bare monoclinic-phase HfO2 (-111) substrate, surface Hf atom (bonded to 5 O, and to C of the adsorbate; 1.0 Å below the adsorbate-free surface's top heavy atom) beside reacted CF2 (split into CF (on Hf and O) and F (on Hf)), coverage 0.76 per nm²; r2SCAN ΔSCF on r2SCAN+rVV10 geometries (remark: its lab check passed, but had no case like this; its calibration, in a metal, may not carry over; other products may be lower; less sure for a transition metal in a compound); Hf 4f7/2 BE (vs. E_vac of the adsorbate-free surface, one-point calibration to experiment) 21.51 eV